Simulation summary

RPBE//r²SCAN+rVV10 run on a-Al2O3 with 7.2 F atoms/nm², etch step HF(g) → F (on 1 Al) + H (on 1 O), with the surface's O-Al and O-Al parted (HF splitting its H-F bond, starting over Al and O), 1.11 nm² supercell (remark: not checked against measurements; one patch of a glass that a learned potential made; other bonds change too; the surface is metastable, as it has a lower form) finished: energy of the same dissociation (from the separated reactants to its lowest product found, which may be bonded otherwise than in the equation) = -1.48 eV
HSE06-D3(BJ)//r²SCAN+rVV10 run on AlN(0001) with ¾ ML of F (1 ML = one per top Al), etch step *AlF + HF(g) → *AlF-F + H (on 1 N) (HF splitting its H-F bond), at a site with one Al that starts bonded to F at 1.67, N at 1.91, N at 1.93 and N at 1.93 Å, 1.00 nm² cell (remark: not checked against measurements; other bonds change too; the polar slab has an unscreened field) finished: energy of the same dissociation (from the separated reactants to its lowest product found, which may be bonded otherwise than in the equation) = -1.32 eV
r²SCAN+rVV10 run on bare β-Si3N4(10-10), etch step HF(g) → F (on 1 Si) + H (on 1 N), with the surface's N-Si parted (HF splitting its H-F bond, starting over Si and N), 1.32 nm² cell (remark: not checked against measurements; other bonds change too) finished: energy of the same dissociation (from the separated reactants to its lowest product found, which may be bonded otherwise than in the equation) = -4.80 eV